Computed values

Zn2Ti3O8 (P4332) | r2SCAN meta-GGA | elastic constant C11: 188 GPa | elastic constant C12: 116 GPa | elastic constant C44: 74.0 GPa
Ag1 F6 Ir1 Pd1 (#102) | r2SCAN meta-GGA | Vzz(Ag): 3.26 ×10²¹ V/m² | EFG asymmetry parameter η at the Ag site: 0.16
Pt1 Rh1 V1 Zn1 (#99) | r2SCAN meta-GGA (remark: metallic, and in good metals electrons carry most of the heat) | B/G ratio: 2.12 | vl: 5.24 km/s | shear-wave speed cs: 2.82 km/s | mean sound velocity vm: 3.15 km/s | characteristic Debye temperature Θ: 390 K | glass limit of κ_lat: 1.0 W/(m·K)
Ge2 Pt5 (#15) | r2SCAN meta-GGA | small-sphere absorption in water over the 400–700 nm range: 16 μm²/μm³ | small-sphere absorption in water over the 700–1350 nm range: 4.4 μm²/μm³
rock-salt thulium monoantimonide | r2SCAN+rVV10 | minimum Tm–Sb interatomic distance: 3.04 Å
Cu2 Si2 Tb1 (#139) | r2SCAN meta-GGA | real part of the dielectric constant at a wavelength of 633 nm: -0.48 | Im(ε) at 633 nm: 20
Sr2Zn2Bi3 (Cmcm) | r2SCAN+rVV10 | reflectivity (450 nm): 52 % | reflectivity (550 nm): 50 % | reflectivity (633 nm): 50 % | reflectivity (650 nm): 50 %
In6 Mg1 O12 W1 (#2) | r2SCAN+U | rate of change of the band gap with pressure: 30.5 meV/GPa | computed band gap volume deformation potential: -4.83 eV | computed direct band gap deformation potential ∂Eg,dir/∂ln V: -4.76 eV | d(log moment)/d(log volume): 0.09 | bulk modulus B: 158 GPa
Mn1 Ni2 Te3 (#12) | r2SCAN meta-GGA | magnitude of the Ni spin magnetic moment with spin-orbit coupling: 0.46 Bohr magnetons | magnitude of the Mn spin magnetic moment with spin-orbit coupling: 3.91 Bohr magnetons | spin contribution to the total magnetic moment with SOC: 2.57 μB per formula unit
Ni2 Sb4 Sr3 (#12) | r2SCAN+rVV10 | interband ε2 at 0.5 eV: 15 | interband ε2 at 0.75 eV: 13 | interband ε2 at 1 eV: 19 | interband ε2 at 1.25 eV: 23 | interband ε2 at 1.5 eV: 24 | interband ε2 at 2 eV: 14
Ce7TcBr12 (R-3) | r2SCAN+U | enthalpy of formation: -1.90 eV per atom
La3PtSb (Pnma) | r2SCAN+rVV10 | occupation n_5d per La atom: 2.1 | barycentre of the filled part of the La 5d band referenced to the Fermi energy: -2.08 eV | occupation n_4f per La atom: 0.2 | barycentre of the filled part of the La 4f band referenced to the Fermi energy: -2.14 eV | occupation n_5d per Pt atom: 8.8 | barycentre of the filled part of the Pt 5d band referenced to the Fermi energy: -3.72 eV
HfZr4N4 (I4/m) | HSE06 hybrid DFT | computed Eg: 0.00 eV
Fe1 Hf1 Pt2 (#123) | r2SCAN meta-GGA (remark: metallic, and in good metals electrons carry most of the heat) | B/G ratio: 2.10 | vl: 4.47 km/s | shear-wave speed cs: 2.41 km/s | mean sound velocity vm: 2.69 km/s | characteristic Debye temperature Θ: 322 K | glass limit of κ_lat: 0.83 W/(m·K)
Al4 La1 Ru1 Si2 (#123) | r2SCAN meta-GGA | average volume per atom: 18.2 Å^3/atom
Mg6Pd2Ag (P-3m1) | r2SCAN meta-GGA | bare conduction-electron plasma energy Ep: 7.27 eV | minimum unscreened ħω_p over polarizations: 6.95 eV | first (lowest) plasmon energy: 11.53 eV | plasmonic quality factor −ε1/ε2 at 633 nm: 0.43 | solar absorptance of an opaque sample: 23 % | visible light transmittance of a 10 nm film: 27 %